Simulation summary

PBEsol predicts that randomly distributed F_Ni substitutional defects in trigonal Al₃Ni₂ [#164] (15% of Ni sites, equivalent to 6.0 per 100 total lattice sites) (remark: many defects may have changed form on relaxing) has a typical spacing from one fluorine atom to the closest other fluorine atom of 2.75 Å, a typical nearest-neighbor distance from F to Ni of 3.12 Å, a typical nearest-neighbor distance from F to Al of 1.83 Å, a typical spacing from one nickel atom to the closest other nickel atom of 2.71 Å, a typical nearest-neighbor distance from Ni to Al of 2.40 Å and a typical spacing from one aluminum atom to the closest other aluminum atom of 2.70 Å.
PBEsol gives the band of the antisymmetric C-H stretch of CH3 bonded to N (the higher in wavenumber of 2 such; 2 modes per cell) at the reacting site after the step SiMe3(NMe2) → SiMe3* + NMe2* on bare (110) facet of GaAs (1.4 nm² supercell) (remark: the product may have lower forms) an avg. bond length (stretching bonds) of 1.106 Å.
rev-vdW-DF2//r2SCAN+rVV10 predicts that the reaction O-SiH3* + Me2NNH2 → O-SiH2(NHNMe2)* + H2 (co-reactant's ligand exchange; following O-H* + SiH3(NiPr2) → O-SiH3* + HNiPr2; the grafted Si is bonded to one O of the surface) on α-cristobalite SiO₂(101) at a hydroxyl coverage of 4.9 nm⁻² (one OH per silanol Si) (1.63 nm² surface cell) (remark: r2SCAN+rVV10 missed its lab check on barriers) has a reaction barrier with respect to the adsorbed initial state of 1.41 eV, an energy of the activated complex with the isolated reactants taken as zero of 0.50 eV and a reverse barrier from the adsorbed products of 1.43 eV.
HSE06//r2SCAN+rVV10 predicts that the reaction O(surface) + 2 HCl(g) → 2 Cl(surface) + H2O(g) on tetragonal SrTiO₃(001) (SrO termination), clean at the outset, after O→Cl exchange of 0.8 O per nm² with 2 Cl per O removed (surface unit cell of 1.21 nm²) (remark: not checked against measurements) has an average reaction energy from zero to this coverage of -3.56 eV.
r2SCAN gives an O atom (bonded to 3 Ga; 3.71 Å from the defect) at interstitial H (charge -1; as a hydroxyl; nearest metals Zn at 2.2 Å, Ga at 2.6 Å, Ga at 2.7 Å, Ga at 2.8 Å and Ga at 2.9 Å) in non-crystalline Ga-Zn oxide of metal composition Ga:Zn = 5:1 (remark: not checked against measurements; a learned potential made the glass; metals trap two of the electrons; includes a lasting rearrangement of the glass; without the cell's charged background, about 0.2 eV higher per unit of positive charge; with the core hole its sign may differ) an O 1s BE shift (initial state only) vs. mean O BE of the defect-free film of 0.29 eV and an initial-state O 1s core-level binding energy shift relative to the same atom in the defect-free structure of -0.36 eV.
r2SCAN predicts that As at an interstitial site (Asᵢ) in rhombohedral indium gallium zinc oxide (ZnInGaO₄) [#160] (ordered model, q = +3) (remark: rough, as an atom is too loosely held to be harmonic) has a k_stretch(As–O) for the 3 nearest O atoms of 13.2 eV/Å² and a k_stretch(As–Zn) for the 3 nearest Zn atoms of 5.1 eV/Å².
LAK on r2SCAN geometries predicts that an In atom (neighbours O at 2.06, 2.12, 2.14, 2.21 and 2.28 Å; nearest metal Ga at 3.01 Å; 2.59 Å from the defect) at an O vacancy holding one H (charge 0; as H on metal; the missing O was bonded to 3 In and 1 Zn; nearest metals Zn at 2.3 Å, In at 2.3 Å, In at 2.3 Å, In at 2.6 Å and In at 3.0 Å) in amorphous In-Ga-Zn-O (In:Ga:Zn = 1:3:6) (remark: not checked against measurements; a learned potential made the glass; it may ionize in a larger cell; the isotropic part lacks core polarization; this form is never the stable one in HSE06) has an isotropic part of the ¹¹⁵In hyperfine tensor of 357 MHz, a smallest-magnitude principal value of the ¹¹⁵In hyperfine tensor of 352 MHz, an A_mid(¹¹⁵In) (hyperfine principal value of intermediate magnitude) of 354 MHz and a largest-magnitude eigenvalue of the In-115 hyperfine matrix of 366 MHz.
G0W0@ωB97X-D3(BJ)//ωB97X-D3(BJ) gives gaseous Ru(PhEt)(cod) (name: (1,5-cyclooctadiene)(ethylbenzene)ruthenium) (remark: not checked against measurements) an electron binding energy of occupied level 31, numbered downward from the highest with degenerate levels taken together of 25.0 eV and an electron binding energy of occupied level 32, numbered downward from the highest with degenerate levels taken together of 26.8 eV.
transition-state theory on r2SCAN+rVV10 with RPBE's prefactor predicts that a single Zr adatom at a close-packed step of fcc Co(100) (remark: this method missed its lab check on barriers; only a scale, as the barrier is under 3 kT) has a k_edge per path for hopping along the step foot (T = 100 °C) of 7.7e+10 s⁻¹, a k_edge per path for hopping along the step foot (T = 250 °C) of 1.8e+11 s⁻¹ and a k_edge per path for hopping along the step foot (T = 400 °C) of 2.8e+11 s⁻¹.
PBE0-D3(BJ) on r2SCAN+rVV10 geometries predicts that the reaction Ti-O + H2S → Ti-SH + H-O of one molecule with one Ti-O bond in TiO₂ glass (lowest value found among bonds of this type) (remark: barely checked against measurements; a learned potential made the glass; probably about 0.2 eV too low, to judge by coupled cluster on molecules; the search is unsure in glasses with a metal; the molecule may have easier ways to react; the attacked bond doesn't fully break; includes a lasting rearrangement of the glass) has a TS energy (relative to the isolated molecule and bare glass) of 0.61 eV.
r2SCAN gives an O atom (bonded to 1 Ga and 2 Zn; 3.83 Å from the defect) at an O vacancy (charge 0; the missing O was bonded to 1 Ga and 2 Zn; nearest metals Ga at 1.4 Å, Zn at 1.5 Å, Zn at 1.8 Å, Ga at 3.3 Å and Ga at 3.4 Å) in non-crystalline Ga-Zn oxide of metal composition Ga:Zn = 1:1 (remark: not checked against measurements; a learned potential made the glass; with the core hole its sign may differ) an O 1s BE shift (initial state only) vs. mean O BE of the defect-free film of -0.04 eV and an initial-state O 1s core-level binding energy shift relative to the same atom in the defect-free structure of -0.02 eV.
r2SCAN predicts that vacancy-assisted Re migration in tetragonal Al₃Ru₂ [#139] (substituting for Ru, as a complex with a vacant Ru site) (remark: this method missed its lab check) has an extrinsic diffusion activation energy (fixed vacancy concentration) of 2.85 eV.